crystal & space group & case & method & remark & result \\
\hline
MgCdSn2O6 & R3 & V substituting for Sn (site 1 of 2), 1 in 8 & HSEsol & doubtful & calculated maximum gap around the Fermi energy 2.389 eV \\
WSeTe & P63mc & neutral Se vacancy, 24-atom cell, from the pure elements & DFT (r2SCAN) & doubtful: it includes the strain energy of another functional's geometry & E_form 3.64 eV \\
TaW & - & (100) film, about 10 Å thick, with Nb for the outermost Ta & DFT (PBEsol) & - & mean nearest-neighbour (NN) spacing 2.694 Å; height difference Δz between the highest and lowest atoms 7.940 Å; distance from a substituted site to the nearest host atom in the film 2.725 Å \\
rhombohedral ordered KCl₀.₅Br₀.₅ & R3̄m, No. 166 & (101̄0) slab, 6.4 Å film & DFT (LDA) & - & E_vac − E_CBM 1.84 eV \\
Cd3ZnTe2Se2 & Cmm2 & - & DFT (PBE) & - & me* 0.05 m₀ \\
rhombohedral Si₂CGe & R3m, No. 160 & (112̄0) slab, 3.5 Å film & revPBE & - & E_vac − E_CBM 4.06 eV \\
monoclinic ordered Ga₀.₄Al₀.₆P₀.₄As₀.₆ & Cm, No. 8 & - & PBE+D3(BJ) & - & calculated bandgap 1.46 eV \\
tetragonal Y₆GaC₂Pb & P4/mmm, No. 123 & - & PET-OMAD-S (machine-learned potential) & - & ΔHf -0.60 eV per atom \\